First-principles data

| formula | space group | case | functional | remark | result |
|---|---|---|---|---|---|
| kagome-staircase Ni$_{3}$V$_{2}$O$_{8}$ | - | - | PBEsol+DMFT | - | largest lasting moment of a d shell in the paramagnet 1.828 μB; largest instantaneous moment of a d shell 1.880 μB |
| Au1 Pt9 Rh2 | P4/mmm, #123 | neutral N$_{\mathrm{i}}$, relative to the pure elements, supercell of 24 atoms | DFT (r2SCAN) | - | formation energy 1.97 eV |
| C4 Nb1 Zr4 | - | slab model of the (001) surface, approximately 9 Å thick, indexed in the ordered unit cell, with B on the outermost C sites | DFT (r2SCAN) | - | work function 4.32 eV |
| Se5 Sr4 Te3 | P1, #1 | - | MACE-MPA-0 (machine-learned potential) | - | shear modulus (Hill average) 10.56 GPa; Young's modulus (Hill average) 28.27 GPa; highest zone-centre vibration of the computed cell 176.8 cm⁻¹; Poisson's ratio (Hill average) 0.339; longitudinal speed of sound in a polycrystal 3.015 km/s; transverse speed of sound in a polycrystal 1.487 km/s |
| bcc V | - | Pb$_{\mathrm{V}}$, 1 out of 54 | DFT (PBEsol) | - | density of states within about 0.4 eV of the Fermi level 1.469 states/eV per atom |
| Ni3 Sr2 | - | slab model of the (100) surface, ~8 Å thick, outermost Sr replaced by Eu | DFT (r2SCAN) | - | spin polarisation near the Fermi level 50.32 %; largest spin moment on one atom 6.948 μB |
| Bi1 Ga1 Sb2 Se6 | - | two-dimensional crystal | HSEsol | doubtful | electron affinity 4.72 eV |
| InGa2Te3 | - | neutral Ga-on-Te antisite (site 6 of 6) in a sheet, 36-atom cell | hybrid DFT (HSE06) | doubtful | ionization energy 5.08 eV |
| WMo2SnS8 | P-6m2 | N substituting for S (site 1 of 4), 1 in 24 | r2SCAN+D3(BJ) | - | substitution energy 1.98 eV |
| Cu4 Pd1 Yb1 | F$\bar{4}$3m, #216 | Y$_{\mathrm{Yb}}$, 1 out of 4 | hybrid DFT (HSE06) | - | substitution energy -0.93 eV |
| Pb1 S2 Sn1 | Pmmn, #59 | (010) face, t$_{film}$ = 11.7 Å | DFT (PBEsol) | - | ionization energy 4.26 eV |
| Al2 Hf6 Pt1 | P$\bar{6}$2m, #189 | Cd$_{\mathrm{Al}}$, 1 out of 6 | PET-OMat-S (machine-learned potential) | - | substitution energy 1.17 eV |
| Co3 O6 Y1 | C2/m, #12 | - | hybrid DFT (HSE06) | - | theoretical widest gap near the Fermi level 4.137 eV; theoretical gap between filled and empty levels 4.137 eV |
| Co2 Cu2 Ni3 | I4mm, #107 | (100) face, t$_{film}$ = 3.7 Å | DFT (r2SCAN) | - | magnetic moment 0.92 μB per atom |
| AlSeAt | C2/m | neutral At vacancy, 36-atom cell, from the pure elements | rVV10 | - | formation energy 2.07 eV |
| Cd1 S3 Sn2 | Imm2, #44 | two-dimensional crystal, number of layers: 1 | DFT (LDA) | doubtful: it relaxed to a cell whose proportions differ from the given one's by over 8% | formation energy -0.52 eV per atom |
| N3 Ta1 Zn2 | Cmc2$_{1}$, #36 | (100) face, t$_{film}$ = 14.6 Å | hybrid DFT (HSE06) | - | theoretical smallest direct gap 3.703 eV |
| La1 Nb1 O6 Ti1 | C2, #5 | N$_{\mathrm{O}}$ (site 2 of 6), 1 out of 24 | DFT (r2SCAN) | - | substitution energy 5.62 eV |
| N1 Sc2 Y1 | R$\bar{3}$m, #166 | (11$\bar{2}$0) face, t$_{film}$ = 8.1 Å | SevenNet-0 (machine-learned potential) | - | surface energy 0.98 J/m² |
| Cu4 La2 Mg1 Si3 | P$\bar{4}$m2, #115 | Hg$_{\mathrm{Mg}}$, 1 out of 4 | BEEF-vdW | doubtful: it includes the strain energy of another functional's geometry | substitution energy 0.77 eV |
| Cr2Pd2C | R-3m | (10-11) surface, 4.8 Å film | DFT (PBEsol) | - | work function 4.56 eV |
| Cu4 O3 | I4$_{1}$/amd, #141 | C$_{\mathrm{O}}$ (site 1 of 2), 1 out of 12 | DFT (PBEsol) | doubtful: it relaxed to a cell whose proportions differ from the given one's by over 8% | substitution energy 3.90 eV |
| Fe2P-type Pt2Ge | P-62m | Pd substituting for Pt (10-fold site), 8.33% Pd | DFT (PBEsol) | - | lattice constant a 6.767 Å; lattice constant c 3.449 Å; mean distance from the doped site to its 10 nearest neighbours 2.715 Å; change in volume per atom -0.412 % |
| Al5 As5 In1 Sb1 | Cm, #8 | neutral Va$_{\mathrm{As}}$ (site 2 of 5), relative to the pure elements, supercell of 36 atoms | revTPSS | doubtful: it includes the strain energy of another functional's geometry | formation energy 3.23 eV |
| Hf3 In3 Pd2 | P$\bar{6}$2m, #189 | (10$\bar{1}$0) face, t$_{film}$ = 19.3 Å | DFT (r2SCAN) | - | surface energy 1.72 J/m² |
| Zr4Co7Ge6 | Im-3m | - | vdW-DF2 | - | density of states within about 0.4 eV of the Fermi level 0.583 states/eV per atom |
| As1 Sc1 Sr1 | I4/mmm, #139 | (100) face, t$_{film}$ = 8.7 Å | MACE-MPA-0 (machine-learned potential) | - | surface energy 0.73 J/m² |
| Bi1 Br1 Mn1 S2 | C2/m, #12 | (100) face, t$_{film}$ = 12.5 Å | PBEsol+DMFT | not the ground state | largest lasting moment of a d shell in the paramagnet 4.840 μB; largest instantaneous moment of a d shell 4.856 μB |
| Ag1 Au1 Mg1 Zr1 | F$\bar{4}$3m, #216 | neutral Zr$_{\mathrm{Mg}}$, 32-atom supercell | DFT (PBEsol) | - | density of states within about 0.4 eV of the Fermi level 0.603 states/eV per atom |
| NbMo2SSe5 | - | neutral S-on-Se antisite (site 2 of 5) in a sheet, 27-atom cell | DFT (PBEsol) | - | work function 5.47 eV |
| Br1 Cu1 I2 | P2$_{1}$/m, #11 | (110) face, t$_{film}$ = 11.2 Å | r2SCAN+D3(BJ)-ATM | doubtful: a missing or small moment may come from starting with too little spin, or none | work function 6.25 eV |
| C2 Ga1 Mn4 Zn1 | P$\bar{6}$m2, #187 | (11$\bar{2}$0) face, t$_{film}$ = 7.1 Å | BEEF-vdW | doubtful: it includes the strain energy of another functional's geometry | surface energy 1.99 J/m² |